[DD-PBE0 on HSE06 geometries] diamond cubic Si (Fd-3m), Pt on Si's site next to interstitial F, charge 0, spin 1/2, about Cs symmetry, nucleus: Si with 4 Si at 2.35 to 2.37 Å, 3.81 Å from the atom with the most spin, mean of 2 alike (remark: sensitive to the k-mesh; the isotropic part lacks core polarization): ²⁹Si Fermi contact term = -25.7 MHz, anisotropic ²⁹Si hyperfine constant b (A∥ = a + 2b) = -3.48 MHz
[PBEsol on HSE06 geometries] 4H-SiC (P63mc), vacancy of Si, 4H polytype, charge -2, spin 1, on the quasi-cubic site of Si, about Cs symmetry, nucleus: Si with 4 C at 1.82 to 1.91 Å, 3.68 Å from the atom with the most spin, mean of 4 alike (remark: not fully relaxed; the isotropic part lacks core polarization): ²⁹Si Fermi contact term = 10.2 MHz, anisotropic ²⁹Si hyperfine constant b (A∥ = a + 2b) = 0.17 MHz